RPBE ΔSCF on r2SCAN+rVV10 geometries predicts that a surface Ru atom (bonded to 6 Al and 4 Ru, and to 2 C of the adsorbate; 0.1 Å above the adsorbate-free surface's top heavy atom; one of 2 alike) beside intact adsorbed pyrrole on pristine RuAl(110) (θ = 1.00 nm⁻²) (remark: its lab check passed, but had no case like this) has a ruthenium 3d5/2 core-electron binding energy shift (ΔCEBE) from the same level in the substrate of 0.25 eV.